DFT results

Formula & Symmetry & System & Functional & Remark & Result \\
\hline
CrAsO₄ & Cmcm, No. 63 & - & r²SCAN & not the ground state & electron band mass 0.66 m₀ \\
ZrBr4 & P2/c & on the lattice of ZrCl4 & PBE+D3(BJ) & - & calculated bandgap energy 2.28 eV \\
MnFe₂Co₂ & Imm2, No. 44 & -1% uniaxial strain along [100] & GGA-PBEsol & doubtful & atomic volume 10.1 A^3/atom \\
SnGeSi₄N₈ & Pm, No. 6 & +0.5% biaxial strain in the (001) plane & GGA-PBE & - & atomic volume 12.0 A^3/atom \\